First-principles data

| compound | system | theory | remark | separation between the Ta under attack and the departing O [angstrom] | distance between the attacked Ta and the Cl of the molecule [angstrom] | r(Cl_mol···H_transferred) [angstrom] | distance of the transferred hydrogen atom from the leaving oxygen atom [angstrom] |
|---|---|---|---|---|---|---|---|
| vitreous Ta2O5 | reaction Ta-O + HCl → Ta-Cl + H-O of one molecule with one Ta-O bond, product of attack on a representative 1.9 Å Ta–O bond, attacked Ta initially coordinated by 6 O, leaving O by 2 Ta at 141° to that bond | r2SCAN+rVV10 | a learned potential made the glass; other bonds change too; the molecule splits at another bond first; the attacked bond doesn't fully break | 2.07 | 2.39 | 2.49 | 0.99 |